LiSbHf₂O₆ [I4̄2m] (at 4 GPa) was studied in PBE, where its m_e* equals 0.48 m0.